Calculated properties

When V2Te3 (P21/m) is calculated with DFT (r2SCAN), the mean atoms-in-molecules (AIM) charge on V is 1.14 e and the mean atoms-in-molecules (AIM) charge on Te is -0.76 e.
When rock-salt YbSe is calculated with r2SCAN+rVV10, the ⟨V_Bader⟩(Yb) is 16.2 Å3 and the ⟨V_Bader⟩(Se) is 32.1 Å3.